When the reaction Ta-O-H* + InMe3 → Ta-O-InMe2* + CH4 (next cycle's ligand exchange; following O-H* + TaCl5 → O-TaCl4* + HCl and then O-TaCl4* + H2O → O-TaCl3(OH)* + HCl and then O-TaCl3(OH)* + H2O → O-TaCl2(OH)2* + HCl and then O-TaCl2(OH)2* + H2O → O-TaCl(OH)3* + HCl and then O-TaCl(OH)3* + H2O → O-Ta(OH)4* + HCl; the grafted Ta is bonded to one O and one OH of the surface) on α-cristobalite SiO2(101) surface with 4.9 single silanol groups/nm² (1.63 nm² supercell) is calculated with r2SCAN+rVV10, the zero-point correction to the activation barrier (from the adsorbed state) is -0.06 eV, the zero-point correction to the transition-state energy (relative to the separated reactants) is -0.01 eV, the zero-point correction to the adsorption energy before reaction is 0.05 eV and the zero-point correction to the reaction energy (from the separated reactants to the separated products) is 0.07 eV. We ran r2SCAN+rVV10 on the reaction Ga-O + HCl → Ga-Cl + H-O of one molecule with one Ga-O bond in amorphous InGaZnO4 network (at one 1.87 Å bond picked as typical, with the attacked Ga bonded to 5 O, and the leaving O to 1 Ga, 2 Zn and 1 In at angles of 103°, 106° and 131° to the bond, before the molecule comes) (remark: a learned potential made the glass) and found that its Bader charge of the attacked Ga is 1.92 e and its Bader charge of the leaving O is -1.30 e. We ran HSE on the (Va_{Ga} + S_{O}) complex in monoclinic gallium(III) oxide (Ga site: 4-fold O coordination, mean distance 1.84 Å, O site: 3-fold Ga coordination, mean distance 1.87 Å, net moment 0 μB (q = +3) and 1 μB (q = +2)) (remark: it has rearranged away from the named sites; the same atoms are lower as another defect; one charge is never the lowest (negative U); one vibration describes it poorly; the host also self-traps holes; from an extrapolated curve; such barriers missed their lab check, and real ones can be far lower) and found that its Marcus capture barrier (hole capture at charge +2) is 0.44 eV. When an O vacancy near the interface of Al2O3 on cation-terminated In0.5Ga0.5As(001) (0.0 Å into the amorphous Al2O3 from interface 2, the lower cation-terminated (001) face of In0.5Ga0.5As against Al2O3, total charge +1, reaction: H in the O vacancy → the vacancy + H on a nearby anion) is calculated with HISS (remark: one path at one site in one model; not checked against measurements), the forward barrier is 2.05 eV. When the recoil ejection of Si from the surface of bare C54-TiSi2(001) (kick along the outward normal to the Si atom, which has 4 Si-Ti and 3 Si-Si bonds to the surface and is outermost, 1.57 nm² cell at 0 K, one trajectory after a recoil of 5.949 eV) is calculated with r2SCAN molecular dynamics, the rise of the Si (at 80.44 fs) is 3.50 Å, the rise of the Si (at 107.01 fs) is 4.05 Å and the rise of the Si (at 138.81 fs) is 4.53 Å. When B_{Se} in MgZnSe2 (space group P-4m2) (alloy with ordered site occupancies) is calculated with r2SCAN+rVV10 with HSE06 band edges, the zero phonon line (hole capture at charge -1) is 1.47 eV, the relaxation energy (hole capture at charge -1) is 0.48 eV, the mean phonon energy (hole capture at charge -1) is 34 meV, the lower bound on the Huang Rhys factor (hole capture at charge -1) is 14.1, the classical barrier to nonradiative capture (hole capture at charge -1) is 0.50 eV and the emission width at 300 K (hole capture at charge -1) is 0.40 eV. We ran r2SCAN+rVV10//rev-vdW-DF2 on the reaction IrF6* → IrF5* + F* on Si-terminated IrSi(011) (axes b < a < c) precovered with 7.6 Cl per nm² (1.57 nm² cell) (remark: the same calculation in rev-vdW-DF2 missed its lab check on clean surfaces' barriers; the barrier may be too high, as the path starts above the reactants' lowest state; the layer rearranges into a higher form than its reference, and a lower one may exist; any barrier to entering the layer is left out; the saddle is mainly another motion than the bond's breaking) and found that its energy of the transition state relative to the gas-phase reactant is -2.44 eV. When near-surface diffusion of atomic H into the Pd(111) slab (inward hop of the weakest-bound H (15.1 nm⁻², 9/cell) from the most stable site at depth ≤2.15 Å to the most stable site at depth 2.15–4.3 Å, other adatoms remaining on the surface, no tunneling) is calculated with RPBE + harmonic transition-state theory on rescaled rev-vdW-DF2 geometries and vibrations (remark: not checked against measurements), the log10 of the rate constant in s⁻¹ (200 °C) is 10.1, the log10 of the rate constant in s⁻¹ (300 °C) is 10.5 and the log10 of the rate constant in s⁻¹ (400 °C) is 10.8.